DFT results

amorphous In-Ga-Zn oxide (In:Ga:Zn = 2:1:1), O atom (bonded to 3 In; 2.99 Å from the defect) at an O vacancy holding two H (charge 0; as two H on metals; the missing O was bonded to 3 In; nearest metals In at 1.9 Å, In at 2.1 Å, In at 2.3 Å, In at 3.1 Å and Ga at 3.4 Å) by LAK on r²SCAN geometries (remark: such values missed their lab check; a learned potential made the glass) -> C_Q (e²qQ/h) of ¹⁷O 3.83 MHz
ordinary-density a-SiO₂ constructed with a bond-switching algorithm, reaction Si-O + HBr → Si-Br + H-O of one molecule with one Si-O bond, avg. over 3 typical bond sites by r²SCAN+rVV10 (remark: this method missed its lab check on reaction energies; the glass is a bond-switching model; at some sites the attacked bond doesn't fully break) -> E(product) − E(empty glass) − E(free molecule) 1.45 eV
clean Mo(110), F atom (bonded to C, and to Mo of the surface) of intact adsorbed CH3F, θ = 0.89 nm⁻² by PBEsol ΔSCF on r²SCAN+rVV10 geometries (remark: not checked against measurements) -> BE(F 1s) + Φ(adsorbate-free surface) − BE(F 1s, F bonded to C in CH₃F gas) -1.43 eV
reaction Ru(acac)2(CO)2* → Ru(acac)2(CO)* + CO* on Ru(0001) precovered with 5.7 CO per nm², 1.59 nm² cell, acac: acetylacetonate by r²SCAN+rVV10//rev-vdW-DF2 (remark: the same calculation in rev-vdW-DF2 missed its lab check on clean surfaces' barriers) -> activation energy from the adsorbed reactant 0.26 eV
dimerized Si(100)-(2×1) slab with one Si–NH₂ and one Si–H bond per dimer (all Si–NH₂ on the same side of the row), loss peak (mostly the antisymmetric N-H stretch of NH2 bonded to Si) in the infrared difference spectrum (after less before, reacting groups only, field normal to the surface, 20 cm-1 line width) of the step N-H* + MoO2Cl2 → N-MoO2Cl* + HCl, 1.2 nm² per periodic cell by r²SCAN+rVV10 (remark: not checked against measurements; the product may have lower forms) -> IR intensity loss per cell (equivalent single line of the same peak height) 3.9 km/mol
θ-Al2O3 (C2/m), Mg on Al's site next to Mg on Al's site, charge 0, spin 1, on the Al site with 6 O at a mean 1.93 Å and the Al site with 6 O at a mean 1.93 Å, about Ci symmetry, nucleus: Al with 4 O at 1.73 to 1.82 Å, 1.82 Å from the atom with the most spin, mean of 2 alike by r²SCAN on HSE06 geometries -> ²⁷Al nuclear quadrupole coupling constant (NQCC) 8.66 MHz, Voronoi spin population of the atom -0.004 electrons
InAl₃P₄ (P4̄3m), Nb at the Al position (Nb(Al)), ordered phase of the alloy by DFT (r2SCAN) (remark: the spin is unsure) -> no. of unpaired electrons for defect charge +2 0.0, no. of unpaired electrons for defect charge +1 1, no. of unpaired electrons for defect charge 0 2, no. of unpaired electrons for defect charge -1 3, m_loc(Nb), q = +1, PAW-sphere projection 0.73 Bohr magnetons, m_loc(Nb), q = 0, PAW-sphere projection 1.30 Bohr magnetons
aqueous conversion of [Ba(C4H4O6)(OH)(H2O)5]⁻ (distorted dodecahedral, singlet, ligand bound by 2 carboxyl O, protonated at alcohol O ×2) to [Ba(C4H4O6)(OH)(H2O)6]⁻ (tricapped trigonal prismatic, singlet, ligand bound by 2 alcohol OH, protonated at coordinated alcohol O ×2), balanced by liquid water; ligand, in any protonation state: L-tartrate by ωB97M-V/SMD//B3LYP-D4 with no outer waters (remark: not checked against measurements) -> Gibbs energy change under standard-state conditions at 25 °C 24.6 kJ mol⁻¹
a (001) superlattice of perovskite SrTiO3 and LaScO3, 1 and 1 cation planes in turn, stress-free, space group Pc, pseudocubic axes a ≤ b by PBEsol on r²SCAN+rVV10 geometries (remark: not checked against measurements) -> mean Born effective charge Z*aa of Ti 6.00 e, mean titanium dynamical effective charge along the b axis 6.00 e, mean titanium Born dynamical charge along c 5.77 e, mean Born effective charge Z*aa of Sc 4.17 e, mean scandium dynamical effective charge along the b axis 4.17 e, mean scandium Born dynamical charge along c 4.60 e
ZrO₂ + 6.25 at.% Y + 6.25 at.% V (cation basis), orthorhombic Pbca, antipolar, cell and ions relaxed to zero stress, single Zr₂₈Y₂V₂O₆₄ SQS cell by r²SCAN+rVV10 (remark: not checked against measurements) -> computed VBM–CBM gap (counting any defect levels) 2.04 eV
Ga₂SeTe bilayer of GaSe-type layers in AbbA BccB stacking, the lower layer Se-Ga-Ga-Te and the upper Te-Ga-Ga-Se from the bottom, stacking notation starts at the bottom, capitals mark anions by r²SCAN+rVV10 (remark: not checked against measurements) -> spacing of the atomic planes bounding the van der Waals gap 3.600 Å, dipole potential step (upper vacuum relative to lower vacuum) -28.2 mV, interlayer shear mode (SM) frequency for rigid layers 12.1 cm^-1, wavenumber of the rigid-layer breathing mode 22.1 cm^-1, average electrostatic potential at the top-layer atoms relative to the bottom-layer atoms -29.5 mV, interlayer charge transfer (electrons moved from the lower to the upper layer) 0.83 ×10¹² cm⁻²
β-Ga2O3 (C2/m) with I on 5.56% of the O sites (3.2×10²¹ cm⁻³), periodic array of neutral dopants, site beside 3 Ga (1 of them tetrahedral), at the undoped r2SCAN lattice, no spin-orbit coupling by TASK on r²SCAN geometries (remark: the same calculation in HSE06 missed its lab check; the mass is rough, as the band is strongly mixed) -> optical (conductivity) effective mass of electrons 0.684 m_e, unscreened Drude plasma energy 2.53 eV
NiF₂(110), ligand transfer F* + AlCl(CH3)2 → Cl* + AlF(CH3)2, which hands Cl to a top Ni atom (originally bonded to 5 F), 1.20 nm² slab cell by RPBE//r²SCAN+rVV10 (remark: r2SCAN+rVV10 missed its lab check on barriers; no saddle was found; the ligand ends on another atom) -> energy barrier from the adsorbed state 0.13 eV
wurtzite AlN (P6₃mc), Hf-Hf pair (Hf(Al)–Hf(Al)), charge 0, spin 1, about Cs symmetry, nucleus: Al with 4 N at 1.88 to 1.89 Å, 3.27 Å from the atom with the most spin, mean of 2 alike by r²SCAN on HSE06 geometries (remark: the ground state is unsure; the isotropic part lacks core polarization) -> a_iso(²⁷Al) 11.0 MHz, axial part b of the aluminum-27 hyperfine interaction (A∥ = A_iso + 2b) 0.80 MHz
3C-SiC (F4̄3m), Cu at the Si position (Cu(Si)), q = -1, 2 unpaired spins by DFT (r2SCAN) (remark: rough, as its electronic state depends on the k-points; sensitive to a small gap between the defect's levels) -> minimum principal value of the onsite force-constant tensor Φii of the copper atom 8.7 eV/Å², intermediate principal value of the onsite force-constant tensor Φii of the copper atom 8.7 eV/Å², Cu self-force constant along the stiffest principal axis 12.7 eV/Å²
wurtzite GaN (P63mc), B on Ga's site next to Fe on Ga's site, charge -1, spin 2, about C1 symmetry, nucleus: Ga with 4 N at 1.90 to 2.01 Å, 3.09 Å from the atom with the most spin by r²SCAN on HSE06 geometries (remark: the isotropic part lacks core polarization; in a test radical the isotropic part was over 25% off the all-electron value) -> ⁶⁹Ga isotropic hyperfine coupling 6.70 MHz, dipolar hyperfine coupling T(⁶⁹Ga) (A∥ = A_iso + 2T) 0.50 MHz